First-principles data

Formula & Case & Theory & Remark & Activation energy of diffusion, formation plus migration (along [010], stoichiometric crystal at 300 °C) [eV] \\
\hline
the Mo adatom on Si-terminated C11b MoSi2(101) & ideal cut, lowest-energy termination & RPBE & the same calculation in r2SCAN missed its lab check on pure metals' adatoms; this ideal face wouldn't be stable in equilibrium; may not be converged with the cell's size & 2.81 \\